Computed values

We ran ωB97M-V/SMD//B3LYP-D4 with 12 explicit outer waters plus a DLPNO-CCSD(T) correction found without them on the anation of [Al(H2O)6]³⁺ by H3SiO4⁻ in aqueous medium to yield [Al(H3SiO4)(H2O)5]²⁺ and H2O (ligand, in any protonation state: silicate) (remark: the same calculation in ωB97M-V/SMD missed its lab check; the method's mean absolute error on like measurements is 2.3 log units) and found that its log10 of the binding constant at 25 °C is 5.0.
We ran hybrid DFT (HSE06) on a nearest-neighbor H_i–O_i pair in beta-Si3N4 (total spin moment of 1 μB in the 0 charge state and 0 μB in the -1 charge state, with a metastable structure in the -1 charge state) (remark: one charge is never the lowest (negative U); from an extrapolated curve; such values missed their lab check) and found that its relaxation energy (charge 0, from the geometry of charge -1) is 1.20 eV and its Huang Rhys factor (charge 0, from the geometry of charge -1) is 26.
We ran CCSD(T)//ωB97X-D3(BJ) on the gas-phase EI fragmentation pathway AlCl2(NC4H8) + e⁻ → [AlCl2]⁺ + NC4H8 + 2e⁻ (ligand: pyrrolidino) (remark: not checked against measurements) and found that its thermochemical threshold energy at 0 K is 11.87 eV.
We ran r2SCAN+rVV10 on Rh(111) with adsorbed HCOOH and no other surface species or termination layer (molecularly adsorbed at 1.01 per nm²) (remark: this method missed its lab check; at best metastable, as a reacted form is lower in r2SCAN+rVV10) and found that its adsorption energy (negative if bound) is -0.92 eV.
We ran ωB97M-V//ωB97X-D3(BJ) on the gas-phase dissociative ionization e⁻ + BMe2(NH3) → BMe(NH3)⁺ + CH3 + 2 e⁻ (remark: not checked against measurements) and found that its thermochemical threshold energy at 0 K is 9.49 eV.
We ran r2SCAN+rVV10 on the band of the symmetric stretch of H bonded to Ge and Si (one mode per cell) at the reacting site after the step Ge2H6(g) → Ge2H5* + H* (at neighbouring atoms of two dimers in one row (bare Si and bare Si)) on bare silicon (001) surface with a 2×1 reconstruction (cell area 2.4 nm²) (remark: the product may have lower forms) and found that its harmonic wavenumber is 957 cm-1 and its harmonic wavenumber with D in place of H is 682 cm-1.
When Al lattice sites left vacant at random in IrAl [Pm-3m] (defect-to-lattice-site ratio 2.8:100, corresponding to 6% of the aluminum positions) is calculated with DFT-PBEsol, the density of states at the Fermi level is 0.099 states/(eV atom).
We ran ωB97M-V//ωB97X-D3(BJ) on gaseous Cu(dmap) (name: (1-dimethylamino-2-propoxo)copper) and found that its Cu 4s share of the extra electron's orbital in the relaxed anion is 71 %, its O 2p share of the extra electron's orbital in the relaxed anion is 4 %, its share of the extra electron's orbital in the relaxed anion that lies outside the free atoms' occupied shells is 17 % and its root-mean-square radius of the extra electron's orbital in the relaxed anion is 2.5 Å.
When the Cd_C defect in 3C-SiC (defect charge of +4) is calculated with DFT (r2SCAN), the on-site force constant of Cd (in any direction) is 10.6 eV/Å².
We ran PBEsol ΔSCF on r2SCAN+rVV10 geometries on a Hf atom (in C3H11HfO3Si; bonded to 3 O, and to 2 O of the surface) of the adsorbed product of the step Hf-O-H* + SiMe3(NMe2) → Hf-O-SiMe3* + HNMe2 (earlier: HfCl4 binds at O-H and loses Cl as HCl, then H2O replaces the grafted group's Cl with OH, releasing HCl (three times)) on α-cristobalite SiO2(101) surface with 4.9 single silanol groups per nm² (adsorption density 0.61 nm⁻²) (remark: its lab check passed, but had no case like this; its calibration, in a metal, may not carry over; the product may have lower forms; less sure for a transition metal in a compound) and found that its core-level Hf 4f7/2 binding energy (from the vacuum level of the adsorbate-free surface, calibrated to one measured line) is 22.24 eV.
When the aqueous reaction H2O + H6O10Si6 (SMILES O[Si]12O[SiH]3O[SiH]4O[SiH](O3)O[SiH](O[SiH](O4)O1)O2) → H8O11Si6 (SMILES O[SiH]1O[SiH]2O[SiH](O1)O[SiH]1O[SiH](O2)O[Si](O)(O)O1) (1 molar in pure water, molecules treated as undissociated, explicit solvent omitted) is calculated with ωB97M-V/SMD//B3LYP-D4 (remark: checked against only a few measurements), the Gibbs energy of reaction at 25 °C is 13.6 kJ/mol and the electronic energy of reaction is -15.1 kJ/mol.
When NiCp2 adsorbed on bare Mo(110) (coverage 0.89 per nm², reacted: split into NiC10H9 (on Mo) and H (on Mo), 6 Ni-C and 1 C-H bonds opened) is calculated with r2SCAN+rVV10 (remark: this method missed its lab check; other products may be lower), the reactive adsorption energy from the gas (negative if exothermic) is -5.43 eV.